DFT results

crystal & symmetry & theory & remark & ΔH_mix relative to In6NP3As2 (Cm) and In6NSb3As2 (Cm) [meV per atom] \\
\hline
In6NSb2PAs2 & Cm, #8 & DFT-LDA & doubtful: it includes the strain energy of another functional's geometry & 7.017 \\